Task: estimate the DFT-PBEsol result for hexagonal Au<sub>5</sub>Mn (space group #189) (+4.5% shear, axes [0001] and [1-100]).
Answer: wavenumber of the lowest-lying optical phonon at the Brillouin zone centre (negative if imaginary) 50.05 cm-1

Task: estimate the DFT-r2SCAN result for tetragonal AsFSrZn (space group #129).
Answer: wavenumber of the lowest-lying optical phonon at the Brillouin zone centre (negative if imaginary) 72.77 cm-1, average lattice thermal conductivity at 300 K 4.350 W/(m·K), κ<sub>L</sub> perpendicular to c at 300 K 4.984 W/(m·K), κ<sub>L</sub> along the c axis at 300 K 3.081 W/(m·K) and orientation-averaged phonon thermal conductivity at 300 K for isotopically pure material 4.379 W/(m·K)

Q: What does DFT-HSE06 give for hexagonal OZn (space group #186) (under biaxial strain of -1% in the (11-20) plane)?
A: The wavenumber of the lowest-lying optical phonon at the Brillouin zone centre (negative if imaginary) is 31.44 cm-1.

Q: What does rVV10 give for monoclinic FN<sub>3</sub>O<sub>2</sub>S (space group #9) (at p = 0.5 GPa)?
A: The wavenumber of the lowest-lying optical phonon at the Brillouin zone centre (negative if imaginary) is 52.92 cm-1.